Simulation summary

germanium (Fd-3m, No. 227), indium at a substitutional germanium site at the extrinsic stacking fault on the (111) plane, defect charge 0, associated charge carrier included, high-doping limit by r²SCAN (VASP) -> defect relaxation volume away from the fault, in the bulk-like region 10.8 Å³
Ta2N (P-3m1), randomly placed C atoms on N sites, 12.1 per 100 lattice sites, or 36% of the N sites, atoms at rest, averaged over directions by LDA + Kubo-Greenwood on PBEsol geometries (remark: not checked against measurements; the extrapolation to zero broadening is over 20% unsure; may be somewhat high, as the method gives the perfect crystal a resistivity too) -> residual (zero-temperature) resistivity 5.4 μΩ·cm, residual resistivity per unit defect concentration 0.45 μΩ cm per % of sites
4H-silicon carbide, C–F defect pair (Cᵢ–Fᵢ), 4H, q = -2, S = 1/2, approx. Cs point group by DD-PBE0 on HSE06 geometries -> summed spin population Σρ(C) 0.77 electrons, summed spin population Σρ(F) 0.00 electrons, summed spin population Σρ(Si) 0.23 electrons
the gas-phase dissociation GaMe2(OMe) → GaMe(OMe) + CH3 by ωB97M-V//ωB97X-D3(BJ) (remark: not checked against measurements) -> 0 K bond dissociation energy 3.19 eV
amorphous Ga-Zn oxide (Ga:Zn = 1:2), O atom (bonded to 2 Ga and 2 Zn at 1.87 to 2.18 Å), defect-free, quenched sample 2 by r2SCAN meta-GGA (remark: such values missed their lab check; a learned potential made the glass) -> oxygen-17 quadrupolar coupling C_Q 3.37 MHz, EFG tensor asymmetry 0.80
neutral Al atom interacting with a neutral Te atom in vacuum, collision treated classically, repulsive wall only, lowest state found, as a function of relative translational energy by scalar-relativistic PBE0 (remark: not checked against measurements) -> transport cross section at 100 eV 4.00 Å², transport cross section at 300 eV 2.37 Å², transport cross section at 1000 eV 1.21 Å², transport cross section at 3000 eV 0.571 Å²
interstitial Si inside the layer in free-standing monolayer MoSi2N4 by rev-vdW-DF2 -> favoured charge state q for E_F in the middle of the gap 0.00 e
gas-phase reaction Si(NEt2)4 → Si(NEt2)3 + NEt2 by ωB97M(2)//PBE0-D3(BJ) (remark: not checked against measurements) -> reaction enthalpy for bond cleavage at 298 K 418.2 kJ/mol